formula, symmetry, system, functional, remark, γ_surf [J m⁻²], observed
ZrTiSi2(100), Pmn2_1, 7.4 Å thick film, LDA, doubtful: it includes the strain energy of another functional's geometry, 2.18, -
Pb2SSe, P4mm, "(110) surface, 12.3 Å film", PBEsol, -, 0.24, -
hcp Ir, P63/mmc, "(0001) surface, 11.1 Å film", PBE, -, 2.12, -
Ta2WCN2(010), Amm2, 4.4 Å thick film, PBEsol, -, 3.72, -
HfTiCSi(010), Pmc2_1, 9.6 Å thick film, LDA, doubtful: it includes the strain energy of another functional's geometry, 2.36, -
In3P2Sb(100), I-4m2, 8.6 Å thick film, PET-OMat-S (machine-learned potential), -, 0.44, -
orthorhombic ZnGeN2(100), Pna2_1, 13.6 Å thick film, PET-OMAD-S (machine-learned potential), -, 1.69, -
Na4H3F(110), P4/mmm, 4.8 Å thick film, LDA, doubtful: it includes the strain energy of another functional's geometry, 0.43, -
Pt2Pd3, C2/m, "(100) surface, 4.0 Å film", PBE, -, 1.57, -
MoSn2(0001), P6_222, 9.9 Å thick film, PET-MAD-S 1.6+D3(BJ) (machine-learned potential), -, 1.39, -
IrO2(100), P4_2/mnm, 9.1 Å thick film, SevenNet-0 (machine-learned potential), -, 1.12, -
In2BAs3(100), Imm2, 3.9 Å thick film, PBEsol, -, 0.41, -
Ni(111), -, 4.0 Å thick film, LDA, doubtful: it includes the strain energy of another functional's geometry, 2.59, Ni (Fm-3m): mean surface energy 2.28 J/m²
CsGaS2-mC16(001), C2/c, 16.6 Å thick film, r²SCAN, doubtful: it includes the strain energy of another functional's geometry, 0.43, -
SnS2(001), Fd-3m, 5.2 Å thick film, PBEsol, -, 0.38, -
Hf3Sb2S3(10-10), P-62m, 6.3 Å thick film, PBEsol, -, 1.45, -
Pt2Ni3(001), C2/m, 12.4 Å thick film, PET-OMat-S (machine-learned potential), -, 2.14, -
Pb2TeS(11-20), R-3m, 8.7 Å thick film, WC, doubtful: it includes the strain energy of another functional's geometry, 0.33, -
rammelsbergite (NiAs2), -, "(010) face, 11.5 Å thick film", PET-OMat-S (machine-learned potential), -, 0.91, -
TiAlC2(10-10), R-3m, 5.3 Å thick film, LDA, doubtful: it includes the strain energy of another functional's geometry, 2.53, -
B1 CdO(001), -, 9.4 Å thick film, AM05, doubtful: it includes the strain energy of another functional's geometry, 0.70, "CdO (Fm-3m): mean surface energy 0.5 J/m² (rough surface enthalpy from heat of dissolution of powder, heat of solution calorimetry)"
CdGeN2, P3m1, "(11-20) surface, 6.6 Å film", PET-OMAD-S (machine-learned potential), -, 0.70, -
WGe2(110), I4/mmm, 7.0 Å thick film, LDA, doubtful: it includes the strain energy of another functional's geometry, 1.98, -
alpha-MoB2, P6/mmm, "(10-11) surface, 8.2 Å film", LDA, doubtful: it includes the strain energy of another functional's geometry, 1.67, -